{"compound": "KRb4AuO2Te", "space_group": "P4/mmm", "method": "r²SCAN", "average electron effective mass [m0]": 0.90}
{"compound": "Ni4ZnO8", "space_group": "R-3m", "system": "Co atom occupying a Ni lattice site (Co_Ni) (site 1 of 2), 1 out of 8", "method": "r2SCAN+rVV10", "remark": "not the ground state", "near-Fermi-level density of states (DOS, window half-width ≈ 0.4 eV) [states/eV per atom]": 0.323, "spin polarisation near the Fermi level [%]": -19.02, "total spin moment per cell [μB]": 4.781, "maximum local spin moment [μB]": 2.723}
{"compound": "CdSiP2", "space_group": "I-42d", "method": "r²SCAN", "bulk modulus B [GPa]": 83, "expt.": "bulk modulus = 97 GPa (chalcopyrite)"}
{"compound": "HgZn3S3Se", "space_group": "P3m1", "system": "Ag atom occupying a Hg lattice site (Ag_Hg) (next to 4 S), x_Ag = 12.5%", "method": "PBEsol", "remark": "doubtful: the moment doesn't fit the electron count, so bands are partly filled on this k-mesh", "total spin moment per cell [μB]": 0.555, "maximum local spin moment [μB]": 0.077}
{"compound": "AgZn2GaSe4", "space_group": "Pm", "system": "Br atom occupying a Se lattice site (Br_Se) (next to 1 Ga and 3 Zn), 1 out of 16", "method": "HSE06", "remark": "doubtful: it includes the strain energy of another functional's geometry", "ΔE_sub [eV]": 1.1}
{"compound": "Sc5CO5", "space_group": "C2/m", "system": "(100) surface, 14.2 Å film", "method": "PBEsol", "surface energy σ [J m⁻²]": 2.5}
{"compound": "MgF2", "space_group": "Pbcn", "system": "(010) facet, film 8.3 angstroms in thickness", "method": "sX-LDA", "electron affinity χ [eV]": 2.2}
{"compound": "Se8TeO3", "space_group": "C2", "method": "HSE06", "remark": "doubtful", "photon energy at which the absorption coefficient reaches 10 μm⁻¹ [eV]": 2.009}
{"compound": "TaNb2C3", "space_group": "P4/nmm", "system": "(100) surface, 4.7 Å film", "method": "HSE06", "calculated VBM–CBM gap [eV]": 0.0}
{"compound": "RhPt2Zn", "space_group": "I4/mmm", "method": "HSE06", "near-Fermi-level density of states (DOS, window half-width ≈ 0.2 eV) [states/eV per atom]": 0.375, "spin polarisation near the Fermi level [%]": 31.69, "maximum local spin moment [μB]": 1.032}
{"compound": "FePt5Zn4", "space_group": "P4/mmm", "system": "(110) facet, film 7.9 angstroms in thickness", "method": "optB88-vdW", "near-Fermi-level density of states (DOS, window half-width ≈ 0.2 eV) [states/eV per atom]": 0.485, "spin polarisation near the Fermi level [%]": -38.41, "maximum local spin moment [μB]": 3.133}
{"compound": "NaN3", "space_group": "R-3m", "system": "O atom occupying a N lattice site (O_N) (4-fold site), 1 out of 39", "method": "B1WC", "remark": "doubtful: the cell's symmetry or starting geometry may have kept it from a lower structure", "calculated largest energy gap near the Fermi level [eV]": 3.462, "calculated energy separation between the highest filled and lowest empty states [eV]": 1.737}
{"compound": "magnetite (Fe3O4)", "method": "r²SCAN", "near-Fermi-level density of states (DOS, window half-width ≈ 0.4 eV) [states/eV per atom]": 0.478, "spin polarisation near the Fermi level [%]": -99.90, "maximum local spin moment [μB]": 3.962, "expt.": "ordered moment = 3.82 μB (for Fe, A site, polarized neutron diffraction)"}
{"compound": "Ca2MgSbBi", "space_group": "Cmc2_1", "method": "PBEsol", "remark": "without LO-TO splitting", "highest phonon wavenumber at q = 0 (without LO–TO splitting) [cm-1]": 257}
{"compound": "Ti2TeSe6", "space_group": "C2/m", "system": "2D form, 3-layer", "method": "HSE12", "electron affinity χ [eV]": 4.9}
{"compound": "NiSe", "space_group": "P4_2/mnm", "system": "(110) facet, film 9.1 angstroms in thickness", "method": "r²SCAN", "near-Fermi-level density of states (DOS, window half-width ≈ 0.2 eV) [states/eV per atom]": 0.873}
{"compound": "RbKS", "space_group": "Pnma", "method": "r²SCAN", "lattice parameter along the a axis [Å]": 8.245, "b lattice parameter [Å]": 5.002, "lattice constant c [Å]": 9.456}
{"compound": "ordered In0.625Ga0.375Se", "space_group": "Pm", "method": "r2SCAN+D3(BJ)", "E_f [eV per atom]": -0.6}
{"compound": "Pd4Au2Cu5", "space_group": "C2/m", "system": "(100) surface, 6.4 Å film", "method": "HSE06", "calculated VBM–CBM gap [eV]": 0.0}
{"compound": "Bi2S2Te", "space_group": "R3m", "system": "2D form, 2-layer", "method": "sX-LDA", "calculated E_g (direct) [eV]": 0.733}
{"compound": "Ru2IrCo", "space_group": "P-6m2", "method": "PBEsol", "C13 [GPa]": 189.7, "C33 [GPa]": 603.8, "C44 [GPa]": 131.0, "maximum local spin moment [μB]": 0.981, "Hill-averaged Poisson ratio": 0.282, "polycrystalline longitudinal elastic wave velocity v_l [km/s]": 6.132}
{"compound": "InAl2BAs4", "space_group": "R3m", "system": "(11-20) facet, film 7.9 angstroms in thickness", "method": "PBEsol", "surface energy σ [J m⁻²]": 0.5}
{"compound": "Mg3La4", "space_group": "Cmmm", "system": "Sn atom occupying a Mg lattice site (Sn_Mg), 1 out of 12", "method": "r²SCAN", "ΔE_sub [eV]": -1.8}
{"compound": "Mg2CdZn2Te5", "space_group": "I-4m2", "system": "(100) surface, 8.9 Å film", "method": "HSE03", "E_vac − E_VBM [eV]": 5.8}
{"compound": "Nb", "space_group": "Fd-3m", "system": "(111) facet, film 15.4 angstroms in thickness", "method": "r2SCAN+SOC", "remark": "doubtful", "near-Fermi-level density of states (DOS, window half-width ≈ 0.2 eV) [states/eV per atom]": 0.839}
{"compound": "YNiSiN", "space_group": "P4/nmm", "system": "(100) facet, film 9.0 angstroms in thickness", "method": "HSE06", "calculated VBM–CBM gap [eV]": 0.0}
{"compound": "Nb3Mo9S6AsSe17", "space_group": "P31m", "method": "HISS", "near-Fermi-level density of states (DOS, window half-width ≈ 0.4 eV) [states/eV per atom]": 0.252}
{"compound": "HfSnS3Se", "space_group": "P-1", "system": "N substituting for S (site 1 of 3), 1 in 12", "method": "HISS", "calculated largest energy gap near the Fermi level [eV]": 1.462, "calculated energy separation between the highest filled and lowest empty states [eV]": 1.462, "total spin moment per cell [μB]": 1, "maximum local spin moment [μB]": 0.824}
{"compound": "Ca3Mg8La", "space_group": "R3m", "system": "neutral Mg-on-La antisite, 48-atom cell", "method": "r²SCAN", "near-Fermi-level density of states (DOS, window half-width ≈ 0.4 eV) [states/eV per atom]": 0.662}
{"compound": "Fe8NiGa3", "space_group": "P1", "system": "two dopants in close proximity", "method": "HSE06", "remark": "doubtful: it includes the strain energy of another functional's geometry", "E_int of the pair (< 0 for attraction) [eV]": -0.668}
{"compound": "TiWP2", "space_group": "P-3m1", "system": "neutral vacancy on the Ti sublattice (V_Ti), 36-atom supercell", "method": "r²SCAN", "near-Fermi-level density of states (DOS, window half-width ≈ 0.4 eV) [states/eV per atom]": 0.457}
{"compound": "Nb2V3W3", "space_group": "Cmmm", "method": "PBEsol", "atomic volume [Å^3/atom]": 15}